Calculations on a neutral vacant zinc site (site 2 of 4) in HfZr3Zn8 (space group No. 156) (36-atom cell) with r2SCAN yield a density of states N(E) averaged over approximately EF ± 0.4 eV of 0.902 states/eV per atom.
Calculations on a hafnium atom occupying a calcium lattice site (next to 3 Ca, 1 Mg and 12 Pd) in Ca3MgPd8 (space group No. 160) (1 in 12) with PBEsol yield a ΔE_sub of 0.66 eV.
Calculations on a neutral Cl vacancy (site 2 of 2) in Cs2TaOCl5 (space group I4mm) (36-atom cell) with HSE06 yield a computed maximum bandgap in the neighbourhood of the Fermi energy of 3.691 eV, a total spin magnetic moment of the cell of 1 Bohr magnetons and a highest spin magnetic moment among all atomic sites of 0.669 Bohr magnetons.
With r2SCAN, we obtain for the (001) surface of lithium superoxide (LiO2) (space group No. 61) (3.7 Å film) a computed E_gap of 0.99 eV.
With mBEEF, we obtain for Sb substituting for Si (next to 3 Hf and 6 Pt) in Hf3Pt4Si4 (space group C2/m) (1 in 12) a density of states N(E) averaged over approximately EF ± 0.4 eV of 0.304 states/eV per atom.
With HSE06, we obtain for a neutral vacant arsenic site (site 2 of 3) in Ca2ScPd3As4 (space group No. 115) (40-atom cell, from the pure elements) (remark: doubtful: it includes the strain energy of another functional's geometry) a defect formation energy of 0.51 eV.
With r²SCAN+rVV10, we obtain for a neutral vacant tellurium site (site 1 of 3) in Mo2Re2S5Te3 (space group No. 6) (48-atom cell) an average outward displacement of the defect's nearest neighbors of 0.041 Å and a greatest distance moved by any host atom of 0.178 Å.
Calculations on the (010) surface of In2B2PAs3 (space group Cm) (7.5 Å film) with r2SCAN yield an ionization potential (IP) of 4.51 eV.
Calculations on a neutral vacant lead site (site 3 of 3) in Pb6CdTe7 (space group No. 139) (28-atom cell) with PBEsol yield an average outward displacement of the defect's nearest neighbors of -0.026 Å and a greatest distance moved by any host atom of 0.186 Å.
Calculations on a tantalum atom occupying a niobium lattice site in Zr5NbCN5 (space group No. 123) (1 in 4) with r2SCAN yield a cell parameter a of 3.235 Å, a length of lattice vector c of 13.77 Å, a doped-site bond distance d_avg, averaged over the 6 nearest neighbours of 2.232 Å and a volume change per atom of -0.087 %.
With r2SCAN, we obtain for a neutral vacant platinum site (site 3 of 4) in Pt2GeSi (space group No. 26) (32-atom cell) an average outward displacement of the defect's nearest neighbors of -0.102 Å and a greatest distance moved by any host atom of 0.406 Å.
Calculations on YRh2GaSi(100) surface (space group No. 129) (4.1 Å film) with HISS (remark: doubtful) yield a work function of 4.14 eV.
Calculations on Cd4HgS4Se(11-20) surface (space group No. 160) (8.3 Å film) with r²SCAN+D3(BJ) yield an EA of 4.32 eV.
Calculations on GaAl4Se7 (space group No. 31) with HISS (remark: doubtful: the average over energy may be far from the value at the Fermi level itself, and can even change the other way) yield a density of states N(E) averaged over approximately EF ± 0.4 eV of 0.227 states/eV per atom.
With PBEsol, we obtain for BaSrSn2F12 (space group R-3m) (remark: doubtful: the cell and its end members may not have kept one structure) a ΔE_mix vs. R-3m BaSnF6 and R-3m SrSnF6 of -0.184 meV per atom.
Calculations on SrMg5Y4 (space group No. 123) with AM05 yield a density of states N(E) averaged over approximately EF ± 0.4 eV of 1.017 states/eV per atom.
Calculations on a neutral Mg vacancy (next to 1 S and 3 Te) in Mg2Zn2S3Te (space group P3m1) (32-atom cell, from the pure elements) with MS-B86bl (remark: doubtful: it includes the strain energy of another functional's geometry) yield a defect formation energy of 2.15 eV.
Calculations on the (001) surface of lithium cadmium borate (LiCdBO3) (space group No. 2) (16.5 Å film) with r2SCAN yield an ionization potential (IP) of 6.18 eV.
Calculations on a cadmium atom occupying a scandium lattice site (site 2 of 2) in Y2Sc4InN7 (space group No. 166) (1 in 12) with DD-RSH-CAM yield a computed maximum bandgap in the neighbourhood of the Fermi energy of 1.603 eV and a computed HOMO-LUMO energy gap ΔEHL of 0.000 eV.
Calculations on Pd4AuZn5 (space group No. 123) with PBEsol yield a density of states N(E) averaged over approximately EF ± 0.2 eV of 0.257 states/eV per atom.
With PET-OMat-S (machine-learned potential), we obtain for La6AgGa (space group No. 139) an incompressibility of 31 GPa.
With PBEsol, we obtain for the (100) surface of Mg2Cd3S5 (space group Imm2) (8.1 Å film) an EA of 3.98 eV.
Calculations on Br substituting for I in a sheet of ZrS2I2 (1 in 12) with HSE12 yield an ionization potential (IP) of 6.98 eV.
Calculations on the (010) surface of Be2ZnSe3 (space group Cc) (5.6 Å film) with HSEsol yield a computed direct band gap of 3.101 eV.
With r2SCAN, we obtain for Y2CuAl3(11-20) surface (space group No. 156) (8.9 Å film) an E_surf of 1.45 J/m^2.
Calculations on the (010) surface of YSeO3F (space group P21/m) (10.5 Å film) with PBEsol yield an ionization potential (IP) of 6.70 eV.
With r2SCAN, we obtain for a magnesium atom occupying a lithium lattice site in LiVPO5 (space group No. 62) (1 in 4) a total spin magnetic moment of the cell of 5 Bohr magnetons and a highest spin magnetic moment among all atomic sites of 1.298 Bohr magnetons.
With r2SCAN, we obtain for a neutral vacant silicon site (site 11 of 15) in SnSi15 (space group No. 156) (64-atom cell) a density of states N(E) averaged over approximately EF ± 0.4 eV of 0.089 states/eV per atom.
With PET-OMAD-S (machine-learned potential), we obtain for TiRh5 (space group No. 65) an incompressibility of 249 GPa.
Calculations on a neutral H interstitial in TaPtTe5 (space group Cmcm) (42-atom cell) with rVV10 yield a density of states N(E) averaged over approximately EF ± 0.4 eV of 0.306 states/eV per atom.
With HSE06, we obtain for tetragonal triuranium silicide(101) surface (7.3 Å film) (remark: doubtful: it includes the strain energy of another functional's geometry) an E_surf of 1.85 J/m^2.
Calculations on Ba3AlN3(0001) surface (space group No. 176) (11.1 Å film) with PBEsol yield an EA of 2.24 eV.